Computed values

gas-phase reaction BMe(OH)2 → BMe(OH) + OH
functional: a collision-limit estimate on PBE0-D3(BJ)
remark: not checked against measurements
log10 of an upper bound on the high-pressure rate constant in s⁻¹ at 200 °C: -47.5
log10 of an upper bound on the high-pressure rate constant in s⁻¹ at 300 °C: -36.0
log10 of an upper bound on the high-pressure rate constant in s⁻¹ at 400 °C: -27.9

4H-carborundum, Cl-vacancy pair (Cl(C)–v(C)), 4H polytype, charge +2, spin 1/2, on the quasi-cubic site of C and the quasi-cubic site of C, about C1 symmetry, nucleus: Si with 4 C at 1.88 to 1.89 Å, 6.25 Å from the atom with the most spin
functional: DD-PBE0 on HSE06 geometries
N↑ − N↓ in the atom's Voronoi cell: 0.014 electrons

O interstitial in an Ru(0001)-electroded amorphous HfO2 stack, 7.5 Å from the electrode's outer plane at interface 1, in the amorphous HfO2, 10.5×10¹³ per cm²
functional: HSE06
remark: one site in one model; includes another atom's leaving its site; run without spin
charge state at the electrode Fermi level: -2 e
defect-to-electrode electron transfer (Bader charge analysis): -0.84
shortest bond distance from the O atom, to a neighboring Hf: 2.02 angstrom
charge state of the O atom by Bader charge partitioning: -1.35 e

gaseous ReMe⁻, sextet, anion of: methylrhenium
functional: PBE0-D3(BJ)//ωB97X-D3(BJ)
remark: the quartet is spin-contaminated, so the true gap may differ much
change in electronic energy from sextet to quartet: 0.44 eV